the reaction Rh(Me-amd)(CO)* → Rh(Me-amd)* + CO* on Rh(111) (Me-amd: N,N'-dimethylacetamidinate) was studied in rev-vdW-DF2 (remark: an earlier saddle may be higher), where its length of the breaking Rh-O bond in the transition state equals 2.71 Å, its transition-state imaginary-mode wavenumber with immobile slab atoms, sign dropped equals 55 1/cm, its total net Bader charge of the adsorbed species in the TS geometry equals -0.44 e and its zero-point energy contribution to the forward activation barrier equals -0.04 eV.